Computed values

Crystal & Symmetry & Case & Functional & Remark & Result \\
\hline
SrMg$_{2}$WN$_{4}$ & Pmn2$_{1}$ & neutral magnesium vacancy defect (Vac$_\text{Mg}$), 32-atom cell, from the pure elements & DFT (PBEsol) & - & formation energy 6.0 eV \\
Sc2Se3 & P21/m & (010) surface, 9.5 Å film & DFT (PBEsol) & - & surface energy 0.8 J/m2 \\
ZnGa$_{4}$GeN$_{6}$ & Cm & neutral gallium vacancy defect (Vac$_\text{Ga}$) (site 2 of 2), 36-atom cell & r2SCAN+rVV10 & - & net spin moment of the cell 3 μB; largest spin moment on one atom 0.655 μB \\
Ba$_{4}$CuAu$_{2}$Zn & Cm & - & PET-OMAD-S (machine-learned potential) & - & bulk modulus 25 GPa \\
Ag$_{4}$Cu$_{2}$Ni$_{3}$ & Cm & - & EAM (force field) & - & shear modulus (Hill average) 27.08 GPa; Young's modulus (Hill average) 75.15 GPa; highest zone-centre vibration of the computed cell 261.3 cm⁻¹; energy of mixing from Ag4Cu5 and Ag4Ni5 in the C2/m structure 18.18 meV/atom; Poisson's ratio (Hill average) 0.388; longitudinal speed of sound in a polycrystal 3.959 km/s \\
(100) HfTi$_{2}$O surface & Cmmm & 9.2 Å film & PBEsol+DMFT & - & largest lasting moment of a d shell in the paramagnet 0.305 μB; largest instantaneous moment of a d shell 1.608 μB; mass enhancement of the quasiparticles 1.245 \\
Nb3Rh & Fm-3m & neutral Rh vacancy, 32-atom cell, Nb-rich & PET-MAD-S 1.6 (machine-learned potential) & - & formation energy 2.6 eV \\
Mg$_{2}$Zn$_{4}$S$_{5}$Te & Cm & - & MACE-MPA-0 (machine-learned potential) & - & shear modulus (Hill average) 21.77 GPa; Young's modulus (Hill average) 57.59 GPa; highest zone-centre vibration of the computed cell 344.7 cm⁻¹; Poisson's ratio (Hill average) 0.323; longitudinal speed of sound in a polycrystal 4.772 km/s; transverse speed of sound in a polycrystal 2.442 km/s \\
ordered V$_{3}$W$_{0.5}$Mo$_{0.5}$ & Amm2 & neutral molybdenum vacancy defect (Va$_\text{Mo}$), 32-atom cell & HSE06 hybrid DFT & - & density of states within about 0.4 eV of the Fermi level 1.003 states/eV per atom \\
La2Fe3 & P-3m1 & (10-10) surface, 3.5 Å film & PBEsol+DMFT & - & largest lasting moment of a d shell in the paramagnet 2.135 μB; largest instantaneous moment of a d shell 2.519 μB \\
BaSr$_{2}$Ag$_{3}$O$_{6}$ & C2/m & - & r2SCAN meta-GGA & - & formation energy -1.6 eV/atom \\
Rb$_{2}$AgCoCl$_{6}$ & Fm$\bar{3}$m & sulfur-for-chlorine substitution (S$_\text{Cl}$), 1 in 24 & r2SCAN meta-GGA & doubtful: the run may have ended in a false, metastable or unconverged electronic or spin state & theoretical gap between filled and empty levels 0.000 eV \\